{"compound": "ordered La3IrTe1.5Se0.5", "space_group": "C2/m, No. 12", "method": "r2SCAN+rVV10", "elastic stiffness constant C11 [GPa]": 121, "elastic stiffness constant C12 [GPa]": 36.9, "elastic stiffness constant C13 [GPa]": 47.8, "elastic stiffness constant C22 [GPa]": 96.2, "elastic stiffness constant C23 [GPa]": 49.6, "elastic stiffness constant C33 [GPa]": 89.9}
{"compound": "potassium manganese chloride", "space_group": "P4/mbm, No. 127", "method": "r2SCAN+U", "elastic stiffness constant C11 [GPa]": 51.3, "elastic stiffness constant C12 [GPa]": 21.7, "elastic stiffness constant C13 [GPa]": 25.9, "elastic stiffness constant C33 [GPa]": 63.9, "elastic stiffness constant C44 [GPa]": 17.9, "elastic stiffness constant C66 [GPa]": 20.5}
{"compound": "Ni3Sn4", "space_group": "C2/m, No. 12", "method": "DFT-r2SCAN", "elastic stiffness constant C46 [GPa]": 9.9}
{"compound": "Ca2Rh3Ir3B4", "space_group": "P2/m, No. 10", "method": "DFT-r2SCAN", "elastic stiffness constant C11 [GPa]": 377, "elastic stiffness constant C12 [GPa]": 119, "elastic stiffness constant C13 [GPa]": 152, "elastic stiffness constant C22 [GPa]": 465, "elastic stiffness constant C23 [GPa]": 125, "elastic stiffness constant C33 [GPa]": 390}
{"compound": "Y2AsO", "space_group": "Pmmn, No. 59", "method": "DFT-r2SCAN", "elastic stiffness constant C44 [GPa]": 36.8, "elastic stiffness constant C55 [GPa]": 39.0, "elastic stiffness constant C66 [GPa]": 84.0}
{"compound": "Zr15VO32", "space_group": "P1", "method": "r2SCAN+U", "elastic stiffness constant C45 [GPa]": -2.6, "elastic stiffness constant C46 [GPa]": 6.0, "elastic stiffness constant C56 [GPa]": -4.8}
{"compound": "CeNiGa", "space_group": "P-62m, No. 189", "method": "DFT-r2SCAN", "elastic stiffness constant C11 [GPa]": 143, "elastic stiffness constant C12 [GPa]": 50.9, "elastic stiffness constant C13 [GPa]": 98.4, "elastic stiffness constant C33 [GPa]": 169, "elastic stiffness constant C44 [GPa]": 53.1}
{"compound": "Lu5Si3O", "space_group": "I4/mcm, No. 140", "method": "DFT-r2SCAN", "elastic stiffness constant C11 [GPa]": 153, "elastic stiffness constant C12 [GPa]": 13.8, "elastic stiffness constant C13 [GPa]": 60.3, "elastic stiffness constant C33 [GPa]": 167, "elastic stiffness constant C44 [GPa]": 66.3, "elastic stiffness constant C66 [GPa]": 38.5}